Computed values

Calculations on ZnSiN2 (R3m) with PET-MAD-S 1.6 (machine-learned potential) yield a bulk modulus of 186 GPa.